Calculations on an O atom (bonded to 3 In and 1 Zn; 2.97 Å from the defect) at interstitial H (charge -1; as a hydroxyl; nearest metals Zn at 2.5 Å, Zn at 2.6 Å, In at 2.7 Å, In at 2.8 Å and In at 2.9 Å) in amorphous indium zinc oxide with an atomic In:Zn ratio of 2:1 with r²SCAN (remark: such values missed their lab check; a learned potential made the glass; metals trap two of the electrons, and in HSE06 such forms are almost never as stable as charge +1; includes a lasting rearrangement of the glass; the sign means little, as η is near 1) yield a ¹⁷O C_Q of -1.48 MHz and a η (EFG) of 0.99.
Calculations on an O atom (bonded to 2 In and 1 Ga; 2.86 Å from the defect) at interstitial H (charge -1; as a hydroxyl; nearest metals In at 2.5 Å, Ga at 2.6 Å, In at 2.6 Å, In at 2.7 Å and In at 3.3 Å) in amorphous In-Ga oxide (In:Ga = 2:1) with r²SCAN (remark: such values missed their lab check; a learned potential made the glass; metals trap two of the electrons, and in HSE06 such forms are almost never as stable as charge +1) yield a ¹⁷O C_Q of 4.40 MHz and a η (EFG) of 0.75.